Computed values

## indium zinc oxide (amorphous, 1 In per 3 Zn), Zn atom (bonded to 4 O; 2.60 Å from the defect) at interstitial H (charge -1; as a hydroxyl; nearest metals Zn at 2.4 Å, Zn at 2.5 Å, Zn at 2.6 Å, Zn at 2.6 Å and Zn at 2.7 Å)
r²SCAN results
remark: not checked against measurements; a learned potential made the glass; it may ionize in a larger cell; metals trap two of the electrons, and in HSE06 such forms are almost never as stable as charge +1; without the cell's charged background, about 0.2 eV higher per unit of positive charge; with the core hole its sign may differ
initial-state Zn 1s binding-energy shift (relative to its element's mean in the defect-free film): 0.50 eV
initial-state Zn 1s binding-energy shift (relative to the same atom without the defect): 0.41 eV

## gas-phase reaction YCp3(SMe2) → YCp3 + Me2S
CCSD(T)//PBE0-D3(BJ) results
remark: not checked against measurements
bond dissociation enthalpy at 298 K: 66.3 kJ/mol

## bixbyite In2O3 (Ia-3), interstitial F next to interstitial H, charge 0, C1 symmetry, local vibrational mode: the 3rd highest of 6, a bend or wag of H across its bond to O
r²SCAN results
isotope shift of the harmonic wavenumber (¹⁸O in place of ¹⁶O at an O 0.98 Å from the defect's H): -1.9 cm-1

## hydroxylated (101) face of α-cristobalite SiO₂ with 4.9 OH nm⁻² present as single silanols, band of the skeletal bend at C bonded to three C and N (mixed with the skeletal bend at Mo bonded to three N and O; rock of CH3 bonded to C; the 3rd highest in wavenumber of 3 such; 4 modes per cell) at the reacting site after the step O-H* + Mo(NtBu)2(NMe2)2 → O-Mo(NtBu)2(NMe2)* + HNMe2, simulation cell of 1.6 nm²
r2SCAN+rVV10 results
remark: the product may have lower forms; less sure, as it couples to atoms that were held
share of the named motion in the band: 45 %

## orthorhombic Hf₀.₅Zr₀.₅O₂ slab between the (111) surfaces of two TiN electrodes, with a further 5.6 O atoms per square nanometre, O atom (bonded to 2 Hf at 2.10 to 2.20 Å and 2 Ti at 2.23 to 2.41 Å; 2.3 Å from the defect's centre; 1.5 Å into the orthorhombic Hf0.5Zr0.5O2 from the electrode's outer plane that the polarization points towards) at a Ti vacancy (in the electrode's outer plane that the polarization points towards) in a stack
r2SCAN ΔSCF results
remark: atoms' shifts narrowly missed their lab check; one small model of the interface; the oxide has a head-to-head domain wall; the oxide's binding energies are probably too high
core-level O 1s binding energy (from the Fermi level, calibrated to one measured line): 531.32 eV

## a Si dangling bond (backed by three Si) near the interface of HfO2 on Si(001), 0.7 Å into the Si from interface 2, the lower (001) face of Si against HfO2, Fermi level at the VBM of Si, against H2 molecules
HSE results
remark: one site in one model; not checked against measurements
formation energy from the H-passivated site (charge +1): 1.26 eV
formation energy from the H-passivated site (charge 0): 1.16 eV
formation energy from the H-passivated site (charge -1): 1.21 eV

## InGaZnO₄ (amorphous, quench rate = 270 K/ps), Zn atom (bonded to 5 O at 1.99 to 2.35 Å), defect-free, melt-quenched sample 5
LAK on r2SCAN geometries results
remark: such values missed their lab check; a learned potential made the glass
quadrupole coupling C_Q of ⁶⁷Zn: 23.2 MHz

## H–N pair (neutral atoms, isolated), most stable electronic state found, E = 0 for the dissociated atoms
scalar-relativistic LDA results
remark: not checked against measurements
interaction energy (0.05 Å apart): 1541.0 eV
interaction energy (0.07 Å apart): 1000.8 eV
interaction energy (0.1 Å apart): 616.5 eV
interaction energy (0.125 Å apart): 447.6 eV
interaction energy (0.15 Å apart): 340.0 eV
interaction energy (0.2 Å apart): 212.2 eV